Calculated properties

At the r2SCAN ΔSCF on r2SCAN+rVV10 geometries level, a C atom (in C9H23HfN3; bonded to 3 H and N; C-N 1.46 Å) of the adsorbed product of the step O-Hf(NEtMe)3* + H → O-Hf(NEtMe)2(NMeCHMe)* + H2 (earlier: Hf(NEtMe)4 binds at O-H and loses NEtMe as HNEtMe) on α-cristobalite SiO2(101) with 4.9 single silanols per nm² (coverage 0.61 per nm²) (remark: not checked against measurements; the product may have lower forms) shows a XPS chemical shift of C 1s referenced to C bonded to 3 H and one N in TEMAHf vapor of 0.45 eV, a C 1s binding energy shift excluding final-state screening, with respect to C bonded to 3 H and N in gas-phase TEMAHf of 0.89 eV and a final-state contribution to the C 1s core-level shift relative to C bonded to 3 H and N in gas-phase Hf(NEtMe)4 of -0.44 eV.

At the RPBE ΔSCF on r2SCAN+rVV10 geometries level, a C atom (in C13H17HfO; bonded to H, 2 C and Hf; one of 6 alike) of reacted Hf(MeCp)2Me(OMe) (split into C13H17HfO (on Ru) and CH3 (on Ru)) on clean (0001) surface of ruthenium (adsorbed at an areal density of 0.63/nm²) (remark: not checked against measurements; other products may be lower; a charge-transfer final state, so the main line may lie higher) shows a core-level C 1s binding-energy shift (relative to C bonded to H, 2 C and Hf in gaseous Hf(MeCp)2Me(OMe), 1.41, 1.42 and 2.49 Å from its heavy neighbours, after adding the adsorbate-free surface's work function) of -0.36 eV.